First-principles data

Compound & Symmetry & Theory & Remark & Largest atomic spin magnetic moment [Bohr magnetons] \\
\hline
VH$_4$O$_2$Cl$_2$ & C2/m, No. 12 & PBEsol & not the ground state & 2.304 \\